Simulation summary

compound; space group; system; method; remark; result
Au4CuBi4; I-42m, No. 121; at 6 GPa; r²SCAN; -; "lattice constant a 5.902 Å; lattice constant c 11.72 Å; density 13.72 g/cm³; mean distance to the nearest neighbour 2.622 Å; shortest distance from Cu to its first shell of neighbours 2.542 Å; longest distance from Cu to its first shell of neighbours 2.724 Å"
Fe10Ga5Sn; Immm, No. 71; -; PET-OMat-S (machine-learned potential); -; volume 13.0 Å³ per atom
C10H10Cl6IN2P; C2/m, No. 12; -; RS-DDH; -; calculated band gap 4.52 eV
Pb3TaHf2O9; P-3m1, No. 164; -; HSE; doubtful: it includes the strain energy of another functional's geometry; formation energy -2.43 eV per atom